With DFT-r2SCAN, we obtain for Eu<sub>3</sub>YV<sub>4</sub>O<sub>16</sub> in No. 21 an effective density of states for holes at room temperature of 8.9e+20 per cm³, a ΔE to next VB (same spin) of 0.00 eV and a splitting between the highest spin-up and highest spin-down valence states of 0.26 eV.

Calculations on Ni<sub>8</sub>Sn in No. 139 with DFT-r2SCAN yield a shear elastic modulus of 84.1 GPa, a modulus of elasticity of 221 GPa, a Poisson's ratio ν of 0.31, a mass density of 9.47 g/cm³, a bulk modulus −V(∂P/∂V) of 196 GPa and a universal anisotropy index A^U of 0.81.